DFT results

Calculations on a near-interface Si vacancy, SiO$_2$ on the polar faces of 4H SiC, model no. 3 (4H-SiC(0001) Si face against SiO$_2$, interface 1, 3.2 Å into the 4H-SiC, 4 C nearest neighbours) with hybrid DFT (HSE06) (remark: one site in one model; the defect moves or rebonds away from this site; a broken-symmetry spin state; this method missed its lab check) yield an E$_t$ − E$_v$ (+1/0), 4H-SiC of 1.79 eV, a +1/0 transition level below the CBM of 4H-SiC of 1.34 eV, a thermodynamic charge-state transition energy (+1/0) measured from the valence band top of amorphous SiO$_2$ of 4.27 eV, a trap depth below the conduction band of amorphous SiO$_2$, +1/0 transition of 3.20 eV, an E$_t$ − E$_v$ (0/-1), 4H-SiC of 1.85 eV and a 0/-1 transition level below the CBM of 4H-SiC of 1.29 eV.